Within r²SCAN on r²SCAN+rVV10 geometries, a surface Ga atom (bonded to 3 N, and to F of the adsorbate; 0.1 Å above the adsorbate-free surface's top heavy atom; one of 2 alike) beside reacted SF6 (split into F3S (on N), F (on N) and 2 × F (on Ga)) on clean GaN(10-10) slab (coverage 1.01 per nm²) (remark: other products may be lower) is found to have a Bader charge of Ga (ground state) of 1.76 e, a Bader charge of Ga (with the core hole, counting its charge) of 2.10 e and a range of the initial-state Ga 2p3/2 shifts over the like atoms (highest less lowest) of 0.16 eV.